Calculated properties

| Formula | Space group | System | Method | Result |
|---|---|---|---|---|
| rock-salt NNb | - | - | LDA+SOC | N(E) within ~0.2 eV of E<sub>F</sub> 0.436 states/eV per atom; mean Fermi velocity ⟨v<sub>F</sub>⟩ 8.896 10⁵ m/s |
| trigonal AuCoCu | P3m1, No. 156 | - | GGA-PBE | N(E) within ~0.2 eV of E<sub>F</sub> 0.921 states/eV per atom; largest atomic spin magnetic moment 1.863 Bohr magnetons |
| orthorhombic CdPbSeTe | Amm2, No. 38 | pressurized to 4 GPa | GGA-PBEsol | N(E) within ~0.2 eV of E<sub>F</sub> 0.131 states/eV per atom |
| orthorhombic Si<sub>4</sub>TaTi<sub>2</sub>W | Pmm2, No. 25 | (100) biaxial strain, ε = +2% | LAK | N(E) within ~0.2 eV of E<sub>F</sub> 0.453 states/eV per atom |